Simulation summary

At the DFT-PBEsol level, ScMn2Sb2 (P-3m1) shows a density of states within about 0.2 eV of the Fermi level of 0.784 states/eV per atom and a largest spin moment on one atom of 3.252 μB.
According to DFT-PBEsol, LiMg2Pt (Fm-3m) (+0.5% biaxial strain in the (001) plane) has a density of states within about 0.2 eV of the Fermi level of 0.366 states/eV per atom, a mean Fermi velocity of 8.125 10⁵ m/s, an energy relative to the unstrained cell of 0.146 meV/atom and a mean in-plane stress, positive in tension of 0.370 GPa.
At the DFT-PBEsol level, an atomically thin sheet of TaW₂S₅Se shows a density of states within about 0.2 eV of the Fermi level of 0.323 states/eV per atom.
According to PBE+U, CrAgF₃ (I4/mcm) (spins ferromagnetic) has a density of states within about 0.2 eV of the Fermi level of 0.258 states/eV per atom, a spin polarisation near the Fermi level of 76.94 % and a largest spin moment on one atom of 3.493 μB.
At the optB88-vdW level, WMoP2Br2 (P-6m2) shows a density of states within about 0.2 eV of the Fermi level of 1.004 states/eV per atom.
According to DFT (LDA), MnCoNi6 (P4/mmm) (-0.8% biaxial strain in the (001) plane) has a density of states within about 0.2 eV of the Fermi level of 1.269 states/eV per atom, a spin polarisation near the Fermi level of -54.75 % and a largest spin moment on one atom of 3.134 μB.
At the WC level, NiPdPtFe (Pmmm) (at 8 GPa) shows a density of states within about 0.2 eV of the Fermi level of 0.788 states/eV per atom, a mean Fermi velocity of 3.181 10⁵ m/s, a spin polarisation near the Fermi level of -55.50 % and a largest spin moment on one atom of 3.129 μB.
At the revPBE level, Ga2Al3 (C2/m) shows a density of states within about 0.2 eV of the Fermi level of 0.401 states/eV per atom.
According to DFT-PBEsol, Ti₄CN₃ (C2/m) has a density of states within about 0.2 eV of the Fermi level of 0.361 states/eV per atom.
At the DFT (LDA) level, ZrTiC₂ (P4/mmm) shows a density of states within about 0.2 eV of the Fermi level of 0.158 states/eV per atom and a mean Fermi velocity of 4.832 10⁵ m/s.
According to PBE+D3(BJ), In₅Cu₂ (I4/mmm) (at 4 GPa) has a density of states within about 0.2 eV of the Fermi level of 0.413 states/eV per atom.
At the optB88-vdW level, Ti2VCN2 (P-3m1) (-0.8% uniaxial strain along [0001]) (remark: doubtful) shows a density of states within about 0.2 eV of the Fermi level of 0.472 states/eV per atom.